First-principles data

Task: estimate the ωB97X-D3(BJ) result for the vapor-phase exchange reaction [Pt(acac)2] + BCl3 → [Pt(acac)Cl] + BCl2OC(CH3)(CHC(CH3)(O)) (acac: acetylacetonate).
Answer: Pt-O distance (reacting bond in the first reactant) 1.99 Å, Pt-O Mayer bond order (reacting bond in the first reactant) 1.21, Hirshfeld charge on the Pt in the first reactant 0.34 e, B-Cl distance (reacting bond in the second reactant) 1.74 Å, B-Cl Mayer bond order (reacting bond in the second reactant) 1.33 and Hirshfeld charge on the B in the second reactant 0.16 e

Task: estimate the ωB97X-D3(BJ) result for the gas-phase proton-transfer reaction Pt(CH3)2(CO)2 + CH3OH → Pt(CH3O)(CH3)(CO)2 + CH4.
Answer: Pt-O distance (new bond in the first product) 1.97 Å, Pt-O Mayer bond order (new bond in the first product) 0.71, Hirshfeld charge on the Pt in the first product 0.33 e, H-C distance (new bond in the second product) 1.10 Å and H-C Mayer bond order (new bond in the second product) 1.00

Q: What does ωB97X-D3(BJ) give for the transition state of the gas-phase silylation Pt(acac)2 + SiH2Cl2 → Pt(SiHCl2)(acac) + Hacac (singlet path, step 1 of 2; Hacac: acetylacetone (enol), acac: acetylacetonate)?
A: The Pt-O distance (bond that the reaction breaks) is 1.99 Å, the Pt-O Mayer bond order (bond that the reaction breaks) is 0.85, the H-Si distance (bond that the reaction breaks) is 1.57 Å, the H-Si Mayer bond order (bond that the reaction breaks) is 0.75, the Pt-Si distance (bond that the reaction forms) is 2.52 Å and the Pt-Si Mayer bond order (bond that the reaction forms) is 0.46.